Simulation summary

LAK on r2SCAN geometries gives an O atom (bonded to 3 Ga at 1.82 to 1.90 Å) in InGaZnO4 in a low-density amorphous state at 5.24 g/cm³ (quenched sample no. 6, free of defects) (remark: such values missed their lab check; a learned potential made the glass) a quadrupole coupling C_Q of ¹⁷O of 5.01 MHz.